Calculated properties

crystal	space group	case	method	remark	result
alpha-quartz SiO2	P3221	Ce on Si's site	r²SCAN	-	distance between Ce and its nearest neighbor O in the -1 charge state 2.18 Å; Δr(Ce) from the lattice site, q = -1 0.33 Å
monoclinic HfO2	P21/c	Ce on Hf's site	DD-RSH-CAM	this charge state isn't settled	distance between Ce and its nearest neighbor O in the +2 charge state 2.11 Å; Δr(Ce) from the lattice site, q = +2 0.21 Å; distance between Ce and its nearest neighbor O in the 0 charge state 2.13 Å; Δr(Ce) from the lattice site, q = 0 0.05 Å; distance between Ce and its nearest neighbor O in the -1 charge state 2.21 Å; Δr(Ce) from the lattice site, q = -1 0.10 Å
bixbyite In2O3	Ia-3	substitutional cerium on the indium site, substitutional on Wyckoff letter d (multiplicity 24), surrounded by 6 oxygen atoms averaging 2.19 Å away	r²SCAN	-	distance between Ce and its nearest neighbor O in the +1 charge state 2.18 Å; Δr(Ce) from the lattice site, q = +1 0.03 Å; distance between Ce and its nearest neighbor O in the 0 charge state 2.24 Å; Δr(Ce) from the lattice site, q = 0 0.04 Å
rutile SnO2	P42/mnm	substitutional cerium on the tin site	r²SCAN	this charge state isn't settled	distance between Ce and its nearest neighbor O in the +1 charge state 2.14 Å; Δr(Ce) from the lattice site, q = +1 0.17 Å
MgO	Fm-3m	substitutional cerium on the magnesium site	HSE	-	distance between Ce and its nearest neighbor O in the +2 charge state 2.18 Å; Δr(Ce) from the lattice site, q = +2 0.00 Å; distance between Ce and its nearest neighbor O in the +1 charge state 2.25 Å; Δr(Ce) from the lattice site, q = +1 0.00 Å
rutile GeO2	P42/mnm	Ce on Ge's site	DD-RSH-CAM	-	distance between Ce and its nearest neighbor O in the +1 charge state 2.07 Å; Δr(Ce) from the lattice site, q = +1 0.28 Å; distance between Ce and its nearest neighbor O in the 0 charge state 2.08 Å; Δr(Ce) from the lattice site, q = 0 0.23 Å